Calculated properties

Within HSE06, the gold–gallium complex (AuSi–GaSi) in silicon (charge 0, spin 1, about C3v symmetry, nucleus: Si with 4 Si at 2.35 to 2.36 Å, 5.94 Å from the atom with the most spin, mean of 6 alike) (remark: the ground state is unsure; the isotropic part lacks core polarization) is found to have a ²⁹Si HFC A<sub>xx</sub> (principal value of smallest magnitude) of -7.02 MHz, a median-magnitude eigenvalue of A(²⁹Si) of -7.27 MHz and a silicon-29 hyperfine interaction along the principal axis of strongest coupling of -13.8 MHz.